Calculated properties

formula	symmetry	system	theory	remark	result
tetragonal SiS2	I-42d	(110) surface, 6.0 Å film	DFT-PBEsol	-	ionisation energy 6.74 eV
InF3	R-3c	Zn substituting for In, 1 in 8	DFT (r2SCAN)	-	length of lattice vector a 5.184 angstrom; unit cell dimension c 14.59 angstrom; average distance from the dopant site to its 6 nearest neighbors 1.962 angstrom; relative change in volume per atom -3.179 %
AlPS₄	P222	point defect Br(S) (site 2 of 2), on 1 of 16 sublattice sites	PBE+D3	doubtful: it includes the strain energy of another functional's geometry	substitutional energy 0.19 eV
Re(0001) surface	P6₃/mmc	11.2-Å-thick slab	WC	-	surface energy γ 3.02 J/m2
In₂Ga₃AlN₆	P3m1	point defect P(N) (site 6 of 6), on 1 of 24 sublattice sites	revPBE	-	calculated widest gap in the density of states around E_F 0.612 eV; calculated gap between the highest occupied and lowest unoccupied levels 0.612 eV
As2SSe2	-	sheet	rSCAN	doubtful	CBM depth below vacuum 4.23 eV
Ni₂Zn₂SbAs	P4mm	-	DFT (r2SCAN)	-	near-Fermi-level density of states (DOS, window half-width ≈ 0.4 eV) 0.374 states/eV per atom
In9Al2GaTe3Se9	P31m	-	PBE+D3(BJ)	doubtful: the gap is so narrow that the bands may be inverted	m_e* 0.06 m_e